When tetragonal PbCdGeS4 (I-4) ((001) plane strained biaxially by +2.4%) is calculated with HSE06@PBE, the theoretical E_gap is 2.86 eV. We ran MACE-MPA-0 (machine-learned potential) on monoclinic YScAl2O6 (P21/c) (remark: without LO-TO splitting) and found that its top zone-centre optical mode is 792 1/cm.